Within r2SCAN+rVV10, a (02-21)-oriented surface of rhombohedral In<sub>2</sub>Hg<sub>3</sub>Se<sub>5</sub>S (R3) (remark: perhaps lowered by a distortion) is found to have an E<sub>surf</sub> of 0.43 J/m^2.

The (20-3) surface of La8Sc7VO24 (P-1) was studied in r²SCAN, where its E<sub>surf</sub> equals 1.24 J/m^2.

Within r²SCAN, a (111)-oriented surface of triclinic SnTi<sub>4</sub>O<sub>10</sub> (P-1) is found to have an E<sub>surf</sub> of 0.93 J/m^2.

A (010)-oriented surface of orthorhombic AuGeTe (Pmn2<sub>1</sub>) was studied in r2SCAN+D4, where its E<sub>surf</sub> equals 0.16 J/m^2.